DFT results

Crystal & Symmetry & Case & Method & Remark & Result \\
\hline
reaction Mo(CH3NCH2)(N(CH3)2)* → Mo(N(CH3)2)* + CH3NCH2* on Mo(110) & - & - & rev-vdW-DF2 & this method puts whole depositions too far uphill & reaction energy (each species adsorbed separately) 0.54 eV \\
non-crystalline Al₂O₃ with 7.2 surface OH groups per square nanometer & - & full inhibitor layer of imidazole (bound by imidazole → imidazole*), 1.11 nm² cell, 1.8 molecules per nm² & transition-state theory on rev-vdW-DF2//r²SCAN+rVV10 & r2SCAN+rVV10 missed its lab check on layers' densities and losses; one more molecule would fit; one patch of a glass that a learned potential made; the slab has a lower form & log10 of the rate constant of molecular desorption in s⁻¹ (150 °C) 7.9; log10 of the rate constant of molecular desorption in s⁻¹ (250 °C) 9.7; log10 of the rate constant of molecular desorption in s⁻¹ (350 °C) 10.9; log10 of the rate constant of molecular desorption in s⁻¹ (450 °C) 11.7 \\
addition reaction MoOF₄ + NH₃ → Mo(NH₂)(OH)F₄ in the gas phase & - & - & transition-state theory with Eckart tunneling on r²SCAN-D4//ωB97X-D3(BJ) (ωB97X-V for some structures) & not checked against measurements; may be far slower at low pressure & log10 of the rate constant in cm³ molecule⁻¹ s⁻¹ (100 °C, high-pressure limit) -30.5; log10 of the rate constant in cm³ molecule⁻¹ s⁻¹ (200 °C, high-pressure limit) -26.9; log10 of the rate constant in cm³ molecule⁻¹ s⁻¹ (300 °C, high-pressure limit) -24.5; log10 of the rate constant in cm³ molecule⁻¹ s⁻¹ (400 °C, high-pressure limit) -22.7 \\
amorphous In-Ga-Zn oxide (In:Ga:Zn = 10:1:1) & - & In atom (bonded to 6 O; to 5 O without the defect; 2.56 Å from the defect) at interstitial H (charge -1; as a hydroxyl; nearest metals In at 2.6 Å, Ga at 2.7 Å, In at 2.7 Å, In at 2.7 Å and In at 2.8 Å) & DFT (r2SCAN) & such values missed their lab check, which had only other elements; a learned potential made the glass; it may ionize in a larger cell; metals trap two of the electrons, and in HSE06 such forms are almost never as stable as charge +1 & quadrupole coupling C_Q of ¹¹⁵In -171 MHz; field-gradient asymmetry η 0.84 \\
Rh & Fm-3m & interstitial S at the 1/2⟨110⟩ edge dislocation, Burgers vector 1/2⟨110⟩, line along ⟨112⟩, glide plane (111), one defect per 9.3 Å of line & DFT (PBEsol) & - & distance from S to its nearest atom (at the core) 2.16 Å; Löwdin charge of S (at the core) 0.31 e; distance of its best site from the core's centre 4.6 Å; excess Voronoi volume of its best site in the clean core 5.7 % \\
Cl adsorbed on clean Ni(111), coverage 6.4 nm⁻² & - & removal of one surface atom as NiCl2(g), 0.62 nm² cell & rev-vdW-DF2//r²SCAN+rVV10 & not checked against measurements; an upper bound; its electronic state is in doubt & removal energy (at the easiest site found, with any ligands taken from the surface) 5.06 eV \\
cluster of 5 Cu atoms on a single layer of 1T-HfS₂ & - & lowest flat-lying form & r²SCAN+rVV10 & the flat form isn't level & shortest Cu-Cu distance within the cluster 2.33 Å; shortest distance to a surface S atom 2.18 Å; net Bader charge on the cluster 1.17 e; net Hirshfeld spin moment on the cluster 0.0 μB; adhesion energy against the free cluster frozen in this shape (positive if bound) 4.72 eV \\
[WO₂(O₂)(OH)]- in aqueous media & - & roughly trigonal bipyramidal, singlet, ligand bound by 2 O; ligand, in any protonation state: peroxide & B3LYP-D4/C-PCM with no outer waters & - & shortest bond length from W to the ligand's O 1.942 Å; longest bond length from W to the ligand's O 1.998 Å; bond length from W to oxo 1.750 Å; bond length from W to hydroxide 1.926 Å \\
amorphous SiBCN network in which 8% of the atoms are hydrogen (simulation cell Si₂₈B₂₄N₅₄C₈H₁₀) & - & reaction B-C + H2 → B-H + H-C of one molecule with one B-C bond, at one 1.64 Å bond picked for a low transition state, with the attacked B bonded to 1 N and 2 C, and the leaving C to 2 B and 2 Si at angles of 91°, 117° and 121° to the bond & r²SCAN+rVV10 & this method missed its lab check on reaction energies; the glass is a bond-switching model; this glass's gap and easiest reactions may be those of defects & reaction energy (from the free gas and the empty glass, negative if favourable) -1.12 eV \\
two-atom system of uncharged B and W in free space & - & lowest electronic state found, classical scattering by the repulsive part of the potential, B striking W at rest, by laboratory energy & scalar-relativistic r²SCAN & not checked against measurements & nuclear stopping cross section (at 106 eV) 27.8 eV Å²; nuclear stopping cross section (at 318 eV) 48.9 eV Å²; nuclear stopping cross section (at 1059 eV) 78.9 eV Å²; nuclear stopping cross section (at 3176 eV) 108 eV Å² \\
a-In-Zn-O (cation ratio In:Zn = 1:1) & - & O atom (bonded to 4 In; 3.37 Å from the defect) at interstitial H (charge -1; as H on metal; nearest metals Zn at 1.7 Å, Zn at 1.8 Å, In at 2.2 Å, Zn at 3.3 Å and Zn at 3.3 Å) & DFT (r2SCAN) & not checked against measurements; a learned potential made the glass; usually not the lowest form at this charge; includes a lasting rearrangement of the glass; without the cell's charged background, about 0.2 eV higher per unit of positive charge; with the core hole its sign may differ & initial-state O 1s binding-energy shift (relative to its element's mean in the defect-free film) 0.48 eV; initial-state O 1s binding-energy shift (relative to the same atom without the defect) -0.16 eV \\
methylated a-SiO₂ representing SiOCH, with surface densities of 2.8 nm⁻² for Si-CH₃ and 1.4 nm⁻² for OH & - & reaction [C2H3O2]* + Ru(EtCp)(NC4H4) → EtCp* + [C2H3O2]Ru(NC4H4) (Ru(EtCp)(NC4H4) = (ethylcyclopentadienyl)(pyrrolyl)ruthenium) at a full inhibitor layer of acetic acid (bound by AcOH + OH* → C2H3O2* + H2O; 0.7 per nm²), 1.45 nm² cell, gas at 10 Pa & transition-state theory on r²SCAN+rVV10 & not checked against measurements; a higher saddle may lie on the way; from a constrained structure, not a true saddle; one patch of a glass that a learned potential made; the by-product is still bonded; the constraint may raise the top; the slab may have a lower form; with estimated vibrations & log10 of the net rate per site in s⁻¹, ignoring competing reactions (150 °C) -40.5; log10 of the net rate per site in s⁻¹, ignoring competing reactions (250 °C) -33.2; log10 of the net rate per site in s⁻¹, ignoring competing reactions (350 °C) -28.2 \\
vacant O site in amorphous In–Ga–Zn oxide (In:Ga:Zn = 1:3:6) & - & 154-atom sample no. 7, Fermi level at the conduction band minimum, against ½O2 & DFT (r2SCAN) & a learned potential made the glass; not checked against measurements & formation energy at the most stable site (charge +2) 2.44 eV; formation energy at the most stable site (charge 0) 2.57 eV \\
loss of neutral SiH₃ from Si(SiH₃)₃⁻ to form Si(SiH₃)₂⁻ in the gas phase & - & - & ωB97M-V//ωB97X-D3(BJ) & not checked against measurements & dissociation energy at 0 K 3.13 eV \\
amorphous InGaZnO4 & - & O atom (bonded to 1 In and 3 Zn; 3.88 Å from the defect) at an O vacancy (charge 0; the missing O was bonded to 1 In, 1 Ga and 1 Zn; nearest metals In at 1.6 Å, Ga at 1.6 Å, Zn at 2.7 Å, Zn at 3.1 Å and Ga at 3.4 Å) & DFT (r2SCAN) & such values missed their lab check; a learned potential made the glass & quadrupole coupling C_Q of ¹⁷O -1.15 MHz; field-gradient asymmetry η 0.36 \\
Si in place of one Mo atom 3.1 Å below the Si-terminated tetragonal MoSi2(112) surface & - & - & BEEF-vdW on rescaled rev-vdW-DF2 geometries & the same calculation in rev-vdW-DF2 missed its lab check on pure metals & substitution energy (Si taken from solid Si, Mo returned to solid Mo) 3.44 eV; segregation energy (from the like site 5.0 Å deep, negative if this site is favored) -0.72 eV \\
adlayer of RuCp on Ru(0001) & - & 1.59 nm² cell & rev-vdW-DF2 & - & work function (4.4 per nm²) 3.60 eV; mean Bader charge per adsorbate (4.4 per nm²) -0.04 e \\
Mg-substituted GaAs (F-43m, Ga-site dopant fraction 6.25%, dopant concentration 1.4×10²¹ cm⁻³) & - & periodic array of neutral dopants, at the undoped r2SCAN lattice & DFT (r2SCAN) & not checked against measurements & change from spin-orbit coupling in the Fermi level's depth in the band (undoped host with as many holes in rigid bands) 0.102 eV \\
adsorbate-free β-Si₃N₄(0001) surface & - & band of the C-H stretch of CH3 bonded to N (the 3rd highest in wavenumber of 3 such; one mode per cell) at the reacting site after the step Hf(NEtMe)4 → Hf(NEtMe)3* + NEtMe*, 1.5 nm² cell & DFT (PBEsol) & the product may have lower forms & mean length of the stretching bonds 1.143 Å \\
Y-Ta co-doped m-HfO₂ (P21/c), 12.5 cat% Y and 12.5 cat% Ta & - & stress-free, one quasi-random Hf24Y4Ta4O64 cell & r²SCAN+rVV10 & not checked against measurements & energy relative to the polar Pca21 phase -24.8 meV per formula unit \\
3C-SiC & F-43m & N on Si's site next to a vacancy of Si, in the lowest form on its migration path & DFT (PBEsol) & a rival form or path lies close; not checked against measurements & relaxation volume (charge -1, Fermi level at the valence band top) -10.6 Å³; relaxation volume (charge -1, Fermi level at the conduction band bottom) -10.0 Å³ \\
3R-molybdenum(IV) sulfide & - & H_S center, on the 3a site with 3 Mo neighbours at a mean 2.40 Å & r²SCAN+rVV10 with HSE06 band edges & this method missed its lab check & transition level above valence band (+1/0) 0.26 eV; transition level below conduction band (+1/0) 1.17 eV; transition level above valence band (0/-1) 0.81 eV; transition level below conduction band (0/-1) 0.62 eV \\
baddeleyite-type hafnium dioxide & - & Mo_Hf center, charge -1, spin 3/2, about C1 symmetry, nucleus: O with 3 Hf at 2.12 to 2.24 Å and 1 Mo at 2.23 Å, 2.23 Å from the atom with the most spin & hybrid DFT (HSE06) & - & net p spin on the atom (in its PAW sphere) 0.017 electrons \\
fcc elemental silver & - & Ru_Ag center & DFT (PBEsol) & this method missed its lab check & isotropic principal value of the elastic dipole (positive if it expands the crystal) -2.6 eV \\